DFT results

Calculations on Sn3Pt12Cr (space group No. 123) with DFT (r2SCAN) yield a magnetic moment of 0.20 μB/atom. Calculations on Ga2MnBr2Cl6 (space group No. 12) with r2SCAN+U+rVV10 yield an electron density of states mass of 0.59 m_e, an effective density of conduction states at 300 K of 1.1e+19 per cm³, a distance to the next conduction band of its spin of 0.37 eV, a hole mass of 7.1 m_e, a hole density of states mass of 8.8 m_e and an effective density of valence states at 300 K of 6.6e+20 per cm³.